DFT results

crystal  system  functional  nearest surface Mo distance from adsorbate C [angstrom]  nearest surface Mo distance from adsorbate O [angstrom]  carbon–hydrogen bond length in the adsorbate [angstrom]  carbon–oxygen bond length in the adsorbate [angstrom]
HCO adsorbed on Mo(110) precovered with 12.5 CO per nm²  1.12 nm² cell  rev-vdW-DF2  2.19  2.03  1.10  1.42